| formula | method | shortest Ru_ads–Ru_surf distance [angstrom] | minimum adsorbate–surface C–Ru distance [angstrom] | longest C-C bond length in the adsorbate [angstrom] | Ru–C bond length in the adsorbate [angstrom] |
|---|---|---|---|---|---|
| adsorbed Ru(cyclo-C(CH₂CH₃)CCHCHCH) on the (101̄5) facet of ruthenium | rev-vdW-DF2 | 2.47 | 2.15 | 1.52 | 2.08 |